{"formula": "Zr6AgAu2", "sg": "#69", "xc": "r2SCAN", "bulk elastic modulus [GPa]": 121}
{"formula": "Ca3MgO4", "sg": "#217", "xc": "r2SCAN", "bulk elastic modulus [GPa]": 125}
{"formula": "AgSi2P3", "sg": "Cmc21", "xc": "r2SCAN+rVV10", "bulk elastic modulus [GPa]": 96}
{"formula": "Ru3B2", "sg": "#189", "xc": "r2SCAN", "bulk elastic modulus [GPa]": 315}
{"formula": "Bi14GeTcAs8S12", "sg": "P3m1", "xc": "r2SCAN+rVV10", "bulk elastic modulus [GPa]": 42}
{"formula": "cubic lead titanate", "sg": "#221", "xc": "r2SCAN+rVV10", "bulk elastic modulus [GPa]": 198, "lab value": "PbTiO3 (tetragonal perovskite, P4mm): bulk modulus 88 GPa (single crystal, Brillouin light scattering)"}
{"formula": "PdTi5Te10", "sg": "#8", "xc": "r2SCAN", "bulk elastic modulus [GPa]": 34}
{"formula": "uranyl divanadate", "sg": "#14", "xc": "r2SCAN", "bulk elastic modulus [GPa]": 41}
{"formula": "UCo3B2", "sg": "#191", "xc": "r2SCAN", "bulk elastic modulus [GPa]": 241}
{"formula": "Hf3GeB4", "sg": "#187", "xc": "PBEsol", "bulk elastic modulus [GPa]": 207}
{"formula": "NaLiS", "sg": "Pnma", "xc": "r2SCAN", "bulk elastic modulus [GPa]": 40}
{"formula": "BeAl7Ta16O48", "sg": "#65", "xc": "r2SCAN", "bulk elastic modulus [GPa]": 252}